Simulation summary

bare Ru(0001), reaction [C2H3O2]* + Ru(EtCp)(dmpd) → dmpd* + [C2H3O2]Ru(EtCp)* (Ru(EtCp)(dmpd) = (2,4-dimethylpentadienyl)(ethylcyclopentadienyl)ruthenium) at a full inhibitor layer of acetic acid (bound by AcOH → C2H3O2* + ½ H2; 7.6 per nm²), 1.57 nm² cell, gas at 10 Pa by transition-state theory on r2SCAN+rVV10 (remark: not checked against measurements; a surface atom is drawn up, over an unknown barrier; from a constrained structure, not a true saddle; the final products' energy is unknown; with estimated vibrations) => log10 of the net rate per site in s⁻¹, ignoring competing reactions (150 °C) -94.1, log10 of the net rate per site in s⁻¹, ignoring competing reactions (250 °C) -76.4, log10 of the net rate per site in s⁻¹, ignoring competing reactions (350 °C) -64.2